Computed values

Formula; Case; Theory; Remark; Log10 of the uptake rate on Ru(0001) over that on SiO2 (250 °C); Log10 of the uptake rate on Ru(0001) over that on SiO2 (400 °C); Log10 of the uptake rate on Ru(0001) over that on SiO2 (550 °C)
bare Ru(0001) vs. a-SiO2 (4.1 OH/nm²); "initial uptake of MoCl5 after the inhibitor trimethoxy(propyl)silane (100 Pa; a full layer wherever it stays), precursor supplied at 10 Pa"; transition-state theory on optB88-vdW//r²SCAN+rVV10 (no better than guessing on published processes); "r2SCAN+rVV10 missed its lab check on sticking probabilities; first steps on ideal surfaces, not a film's selectivity; one patch of a glass that a learned potential made; the slab has a lower form; this approach missed its lab check on selectivity; uptake on Ru(0001) may be too high; uptake on SiO2 may be too low"; 21.3; 17.6; 1.0